First-principles data

Crystal  Symmetry  System  Method  Remark  Calculated band gap [eV]
Mn2CoGe  P4/mmm  +3% biaxial strain in the (001) plane  HSE06  doubtful: it relaxed to a cell whose proportions differ from the given one's by over 8%  0.00